Simulation summary

We ran MACE-MPA-0 (machine-learned potential) on Ta2V4C3N3 (P3m1) and found that its ΔH_f is -0.72 eV/atom.

When the Ta-Cr compound Ta3Cr (P4/mmm) ((100)-plane biaxial strain: +2%) is calculated with DFT-PBEsol, the density of states within about 0.2 eV of the Fermi energy is 1.177 states/eV per atom, the average electron speed at the Fermi level is 4.416 10⁵ m/s, the energy difference ΔE with respect to the unstrained lattice is 8.779 meV atom⁻¹ and the mean in-plane normal stress in the tension-positive convention is 4.551 GPa.

When the Mg-Y-Cu compound MgYCu4 (F-43m) is calculated with r²SCAN+SOC, the atomic volume is 15.3 A^3/atom.

When the Ti-In-Al compound Ti3In2Al (P4/mmm) is calculated with DFT-PBEsol, the density of states within about 0.2 eV of the Fermi energy is 0.961 states/eV per atom, the Voigt–Reuss–Hill shear modulus is 60.29 GPa, the Young's modulus (Voigt–Reuss–Hill average) is 153.5 GPa, the second-order elastic constant C11 is 187.6 GPa, the second-order elastic constant C12 is 61.66 GPa and the second-order elastic constant C13 is 89.93 GPa.